Within DFT (PBEsol), W on Ir's site at the 1/2⟨110⟩ 60° dislocation in Ir (Fm-3m) (Burgers vector 1/2⟨110⟩, line along ⟨110⟩, glide plane (111), one defect per 8.1 Å of line) is found to have a distance of the lowest-energy site from the dislocation core centre of 2.1 Å.

Within rev-vdW-DF2, an ordered monolayer of the sulfonic acid C12H26O3S (R-SO3H → RSO3* + H*, R = dodecyl, H* on a surface anion) on bare rutile TiO2(110) (molecules packed at 5.23 per nm², 2 to a cell) (remark: this kind of calculation missed its lab check; sensitive to the slab's thickness; such changes were mostly too negative; not every molecule is bonded to the surface; protons moved, so the layer isn't quite the equation's product) is found to have a vacuum level shift ΔE_vac on coating, excluding band bending of -1.17 eV.

an O vacancy near the monoclinic-HfO2(001)/amorphous-SiO2 interface (2.2 Å into the amorphous SiO2 from interface 1, total charge 0, reaction: among the atoms of Si-Si + HCl, a step that breaks Si-Si and Cl-H and forms Hf-Cl, Hf-O, Si-Cl, Si-O and Si-H) was studied in HSE06 hybrid DFT (remark: one path at one site in one model; not checked against measurements), where its EIS relative to neutral site + HCl(g) equals 0.00 eV and its FS energy referenced to the separated reactants, neutral site and gas-phase HCl equals -2.16 eV.

gaseous Zr(SiH3)(NMe2)3 (name: tris(dimethylamido)(silyl)zirconium) was studied in ωB97X-D3(BJ), where its Zr partial atomic charge (Hirshfeld) equals 0.56 e, its Hirshfeld (stockholder) charge q on the silyl ligand equals -0.26 e and its Hirshfeld charge on each NMe2 ligand equals -0.10 e.

the gas-phase dissociative ionization e⁻ + B(NH2)(NHtBu)2 → B(NH2)(NHtBu) + NHtBu⁺ (rearranged) + 2 e⁻ was studied in ωB97M-V//ωB97X-D3(BJ) (remark: not checked against measurements), where its 0 K thermochemical threshold energy equals 9.95 eV.

OH⁻(aq) with N(CH3)4⁺(aq) cleaving the Si-Si bond of SiH-Si at a corner of a ten-atom silicon cluster capped with H modelling a (111) surface (microsolvated by 3 additional H2O, c(preassociated etchant) = 1 mol/L, associative path) was studied in B3LYP-D4/C-PCM (remark: this method missed its lab check), where its G(top) − G(bottom) at 25 °C for the two points that set the ωB97M-V barrier equals 64.7 kJ mol⁻¹.

A surface O atom (bonded to 2 Ga, and to Ti of the adsorbate; 1.6 Å below the adsorbate-free surface's top heavy atom) beside the adsorbed product of the step O-H* + Ti(NMe2)4 → O-Ti(NMe2)3* + HNMe2 on hydroxylated β-Ga2O3(010), with 5.8 terminal OH and 5.8 bridging OH per nm² (coverage 0.73 per nm²) was studied in r²SCAN on r²SCAN+rVV10 geometries (remark: the product may have lower forms), where its atoms-in-molecules (AIM) charge on O in the ground state equals -1.28 e and its Bader atomic charge q(O) in the core-hole final state, hole charge counted equals -0.78 e.

Within r²SCAN with HSE06 band edges, platinum at an interstitial site (Pt_i) in trigonal yttrium oxide fluoride (remark: a lower state may be missing; spin-orbit coupling matters here, and is left out; less sure for a partly filled d or f shell; the host's gap may be too narrow) is found to have an ε(2+/0) − Ev of 3.01 eV and an Ec − ε(2+/0) of 3.63 eV.